Calculations on atomic F adsorbed on hydroxylated tetragonal SrTiO3(001), SrO-ended, with 3.3 OH that bridge two Sr and 3.3 lattice OH per nm² (coverage 0.83 per nm²) with r2SCAN+rVV10 (remark: the real surface's reconstruction is left out; the surface is metastable, as it has a lower form; a bond of the surface opens) yield a shortest F(adsorbate)-Sr(surface) bond length of 2.43 angstrom and a d_min(H···F) for O-H···F hydrogen bonds donated by the surface of 1.55 angstrom.